initially bare α-quartz SiO2(0001), closed by siloxane bridges, after adsorbing 3.5 HBr per nm², 1.44 nm² cell / r²SCAN+rVV10 (remark: a rebuilt layer, which a real surface needn't reach) / number of broken back bonds in the cell 20